Computed values

formula, symmetry, system, functional, remark, result, measured
(001) tetragonal Na4IrO4 surface, "I4/m, No. 87", t_film = 7.0 Å, PW91, -, E_vac − EF 3.12 eV, -
In4TeSeS2, P3m1, "neutral Te vacancy, under -1.5% of biaxial strain in the (0001) plane (on the ordered crystal's own axes), 32-atom cell, from the pure elements", PBE+D3(BJ), -, formation energy 1.04 eV, -
(001) rutile CrO2 surface, -, t_film = 5.8 Å, WC, -, specific surface energy 1.54 J/m², -
(110) double perovskite Ba2CaMoO6 surface, -, t_film = 5.9 Å, PET-OMAD-S (machine-learned potential), -, specific surface energy 0.90 J/m², -
rhombohedral AlGaO3, "R3c, No. 161", "Ga_Al (q = 0), 40-atom supercell, referenced to the pure elements", r²SCAN, -, formation energy 3.18 eV, -
(11-20) rhombohedral ZnSnN2 surface, "R3m, No. 160", t_film = 10.2 Å, PBEsol, -, EA 4.80 eV, -
rhombohedral SnSi3, "R3m, No. 160", -, rev-vdW-DF2, -, computed gap between the highest occupied and lowest unoccupied levels 0.163 eV, -
hexagonal BN, "P-6m2, No. 187", "nanosheet, 1L nanosheet", SCAN, -, EA 0.84 eV, "BN (cubic, F-43m): electron affinity = -0.3 eV"
cubic HfFe2, "Fd-3m, No. 227", "Ta_Hf, 1 of 8 replaced", PBEsol, -, lattice parameter along the a axis 6.865 angstrom; average bond length at the dopant site (16 nearest neighbors) 2.863 angstrom; per-atom volume change ΔV/V0 -0.852 %, -
tetragonal IrPd, "P4/mmm, No. 123", -, WC, -, mean density of states in a window of roughly ±0.4 eV centred on EF 1.375 states/eV per atom, -
ScHf5, P-62m, -, PBEsol, -, mean density of states in a window of roughly ±0.2 eV centred on EF 0.659 states/eV per atom, -
hexagonal Hf2N2S, "P6_3/mmc, No. 194", "F_S, 1 of 6 replaced", HSEsol, -, computed width of the largest electronic gap close to EF 1.639 eV; computed gap between the highest occupied and lowest unoccupied levels 0.000 eV, -
monoclinic Ba2GeSe2Te2, "P2_1/m, No. 11", -, PBEsol, -, computed energy gap 0.61 eV, -
(110) B2 LiAg surface, -, t_film = 11.2 Å, revPBE, -, E_vac − EF 3.17 eV, -
β-Si3N4, P63/m, "(0001) surface, 7.3 Å film", HSE06@PBE, -, ionisation energy 6.67 eV, -
trigonal K2PtC2, "P-3m1, No. 164", -, HSE06@PBE, -, computed direct band gap 1.730 eV, -
CaBe2CS, P3m1, -, HSE06@PBE, -, computed direct band gap 3.172 eV, -
(100) orthorhombic Al3As2Sb surface, "Imm2, No. 44", t_film = 6.2 Å, HSE06, -, ionisation energy 5.64 eV, -
YCo2Ge2, I4/mmm, "Fe substituting for Co, 1 in 10", PET-OMat-S (machine-learned potential), -, substitution energy E_sub 0.29 eV, -
Nb3SnSe5S3, -, nanosheet, PBEsol, -, ΔHf -0.69 eV/atom, -
stishovite (SiO2), P42/mnm, "(001) surface, 12.1 Å film", PBE+D3(BJ), -, ionisation energy 6.71 eV, SiO2 (amorphous): ionisation energy = 9.4 eV
(010) Pt2Mo-type VNi2 surface, -, t_film = 7.0 Å, MACE-MPA-0 (machine-learned potential), -, specific surface energy 2.88 J/m², -
(10-10) trigonal NbMo2 surface, "P-3m1, No. 164", t_film = 11.6 Å, MACE-MPA-0 (machine-learned potential), -, specific surface energy 2.98 J/m², -
(100) orthorhombic In3PAsSb surface, "Imm2, No. 44", t_film = 10.9 Å, PBE, doubtful: it includes the strain energy of another functional's geometry, specific surface energy 0.43 J/m², -